formula, symmetry, case, functional, remark, result
NbAs, "I4_1md, no. 109", "free-standing 0.59 nm thick (001) film, 4 atomic layers, unlike faces with the top one Nb-terminated, with 8.3 Cl atoms/nm² adsorbed in an ordered layer on the top face, 300 K, current along the less conductive in-plane <100> axis", PBEsol + non-self-consistent spin-orbit coupling on rescaled r2SCAN geometries, not checked against measurements, Sharvin conductance per unit width with EF shifted by -0.2 eV 3.15 G₀/nm; Sharvin conductance per unit width with EF shifted by -0.1 eV 2.43 G₀/nm; Sharvin conductance per unit width with EF shifted by +0.1 eV 2.31 G₀/nm; Sharvin conductance per unit width with EF shifted by +0.2 eV 2.21 G₀/nm
Si3N4, -, "recoiling N atom, β-Si3N4 structure, on a threefold axis, bonded to 3 Si, 182-atom cell at 0 K, kicked along [-0.73 0.22 0.51 1], 40° from pointing at a bonded neighbour, on a line that passes 0.4 Å from the Si atom 4.3 Å ahead", r2SCAN molecular dynamics, -, maximum kinetic energy of any atom other than the PKA at a recoil energy of 29.7 eV 5.3 eV; maximum kinetic energy of any atom other than the PKA at a recoil energy of 32.6 eV 4.6 eV; maximum kinetic energy of any atom other than the PKA at a recoil energy of 35.7 eV 3.5 eV
c-Ge (Fd-3m) at a substitutional As doping level of 8.1×10²⁰ cm⁻³ (atomic fraction 1.85%), -, "periodic array of neutral dopants, at the undoped r2SCAN lattice, no spin-orbit coupling, conduction band edge taken at L", HSE06 on r2SCAN geometries, not checked against measurements; the band edge that is followed isn't the host's outermost in this method, computed host Eg without dopants 0.752 eV
InGaZnO4, P2/m, "Al on Ga's site next to interstitial H, Ga and Zn ordered in rows, charge +1, C1 but nearly Cs symmetry, local vibrational mode: the 2nd highest of 4, a bend or wag of H across its bond to O", r2SCAN, -, proportion of the vibrational mode's kinetic energy localised on the hydrogen of the defect 0.86; fraction of the mode's kinetic energy on one O atom 0.97 Å from the defect H atom 0.06; proportion of the vibrational mode's kinetic energy localised on the aluminum of the defect 0.03
a-Al2O3 with an OH site density of 7.2 sites/nm², -, "reaction Mo(CO)6 → Mo(CO)5* + CO at a full inhibitor layer of butyltrihydroxysilane (bound by Si(nBu)(OH)3 + OH* → SiC4H11O3* + H2O; 3.6 per nm²), less one molecule per cell,, 1.11 nm² cell, gas at 10 Pa", transition-state theory on HSE06-D3(BJ)//r2SCAN+rVV10, not checked against measurements; one patch of a glass that a learned potential made; the slab has a lower form; with estimated vibrations, log10 of the rate constant from the adsorbed state in s⁻¹ at 250 °C -12.0
a-HfO2 with an OH site density of 6.7 sites/nm², -, "reaction O-H* + Hf(NEtMe)4 → O-Hf(NEtMe)3* + HNEtMe (Hf(NEtMe)4 = tetrakis(ethylmethylamido)hafnium) at a full inhibitor layer of (dimethylamino)trimethylsilane (bound by SiMe3(NMe2) + H* → SiC3H9* + C2H7N; 2.5 per nm²), 1.19 nm² cell, gas at 10 Pa", transition-state theory on ωB97M-V//r2SCAN+rVV10, "not checked against measurements; a surface atom is drawn up, over an unknown barrier; from a constrained structure, not a true saddle; one patch of a glass that a learned potential made; other bonds change too; the top may be a constrained point on the way into the layer; with estimated vibrations", "log₁₀ of the net reaction rate per surface site (s⁻¹) at 150 °C, side reactions ignored -14.3; log₁₀ of the net reaction rate per surface site (s⁻¹) at 250 °C, side reactions ignored -12.9; log₁₀ of the net reaction rate per surface site (s⁻¹) at 350 °C, side reactions ignored -12.0"
gaseous CoCp(CNMe), -, name: (cyclopentadienyl)(methyl isocyanide)cobalt, PBE0-D3(BJ)//ωB97X-D3(BJ), not checked against measurements, adiabatic IP 6.08 eV; EA (adiabatic) 0.46 eV; vertical electron detachment energy of the anion 0.91 eV
bare (001) face of TiSi2 in the C54 structure (Strukturbericht notation), -, "reaction [C6H6N]* + HfCl4 → Cl* + [C6H6N]HfCl3 at a full inhibitor layer of aniline (bound by aniline → C6H6N* + H*; 4.5 per nm²), less one molecule per cell,, 1.57 nm² cell", optB88-vdW//r2SCAN+rVV10, not checked against measurements; the slab has a lower form, ΔEr for non-interacting reactants going to non-interacting products 0.58 eV